neutral Se atom interacting with a neutral Te atom in vacuum, lowest electronic state found, head-on collision, vs. center-of-mass energy by scalar-relativistic PBE0 (remark: not checked against measurements) => distance of closest approach (at 1000 eV) 0.673 Å, distance of closest approach (at 3000 eV) 0.4741 Å
clean tungsten (110) surface, reaction Hf(MeCp)2Me(OMe) → C14H19HfO* + H* (by C-H scission; Hf(MeCp)2Me(OMe) = methoxo(methyl)bis(methylcyclopentadienyl)hafnium) at a full inhibitor layer of butylphosphonic acid (bound by BuPO3H2 → PC4H10O3* + ½ H2; 5.4 per nm²), 1.48 nm² surface unit cell by r2SCAN+rVV10 (remark: not checked against measurements; from a constrained structure, not a true saddle; the inhibitors move aside, over an unknown barrier) => transition-state energy (relative to the separated reactants) 7.22 eV, activation barrier (from the adsorbed state) 7.84 eV, shift of the transition-state energy by the inhibitor (inhibited less uninhibited surface, each at its best site) 10.15 eV